DFT results

Compound & System & Theory & Remark & Result \\
\hline
reaction Ir(hfac)(CO)2(g) + 4 H2O(g) → Ir(s) + CF3CHO(g) + 2 CO2(g) + 3 CO(g) + 5/2 H2(g) + 3 HF(g) & hfac: hexafluoroacetylacetonate & ωB97M(2) with measured sublimation enthalpies & the same calculation in ωB97M-V missed its lab check & ΔH_298K for the reaction 2.06 eV \\
bare (10$\bar{1}$0) β-Si$_3$N$_4$ & surface Si atom (bonded to 3 N, and to Cl of the adsorbate; 0.5 Å above the adsorbate-free surface's top heavy atom; one of 2 alike) beside reacted AlCl3 (split into AlCl (on N) and 2 × Cl (on Si)), areal coverage of 0.76 per square nanometer & PBEsol ΔSCF on r²SCAN+rVV10 geometries & its lab check passed, but had no case like this; other products may be lower & Si 2p3/2 BE (vs. E$_{vac}$ of the adsorbate-free surface, one-point calibration to experiment) 108.05 eV; XPS chemical shift of Si 2p3/2 from the substrate component 0.78 eV \\